Calculated properties

Calculations on TiAl2 (space group #65) with r2SCAN+SOC yield an electronic density of states near the Fermi level (within about 0.4 eV) of 0.439 states/eV per atom.
Calculations on P substituting for N in Zr2AlN (space group P63/mmc) (1 in 8) with DFT (LDA) yield an electronic density of states near the Fermi level (within about 0.4 eV) of 0.380 states/eV per atom.
With DFT-PBEsol, we obtain for cubic BaMoO3 an electronic density of states near the Fermi level (within about 0.4 eV) of 0.395 states/eV per atom.
With DFT-PBE, we obtain for P substituting for C (next to 3 Si and 1 W) in WSiC2 (space group P3m1) (6.25% P) an electronic density of states near the Fermi level (within about 0.4 eV) of 0.312 states/eV per atom.
With DFT-PBEsol, we obtain for F on the N site (FN) in Ti2CN (space group #166) (site fraction 1/7) an electronic density of states near the Fermi level (within about 0.4 eV) of 0.327 states/eV per atom.
Calculations on Sn substituting for Ti in VTiCN (space group R3m) (25% Sn) with DFT-PBE yield an electronic density of states near the Fermi level (within about 0.4 eV) of 0.497 states/eV per atom.
With AM05, we obtain for As substituting for Ge (site 2 of 2) in Si4CGe3 (space group Amm2) (1 in 12) an electronic density of states near the Fermi level (within about 0.4 eV) of 0.130 states/eV per atom.
Calculations on a neutral vacant Pt site (VPt) in delafossite PtCoO2 (simulation box of 28 atoms) with DFT-PBE yield an electronic density of states near the Fermi level (within about 0.4 eV) of 0.375 states/eV per atom, a spin polarization near the Fermi level of -11.25 % and a largest atomic spin magnetic moment of 0.070 μ_B.
With PW91, we obtain for a neutral W-on-Mo antisite (WMo) in WMoB4 (space group #160) (simulation box of 24 atoms) an electronic density of states near the Fermi level (within about 0.4 eV) of 0.274 states/eV per atom.
Calculations on W on the Nb site (WNb) in A15 Nb3Ga (site fraction 1/24) with DFT-PBE yield an electronic density of states near the Fermi level (within about 0.4 eV) of 1.251 states/eV per atom.
Calculations on HfC (hafnium carbide) (space group #139) (with +1% equibiaxial strain applied parallel to (001)) with DFT-r2SCAN yield an electronic density of states near the Fermi level (within about 0.4 eV) of 0.126 states/eV per atom.
Calculations on a 2D slab of CuTe (copper monotelluride) with rev-vdW-DF2 yield an electronic density of states near the Fermi level (within about 0.4 eV) of 0.369 states/eV per atom.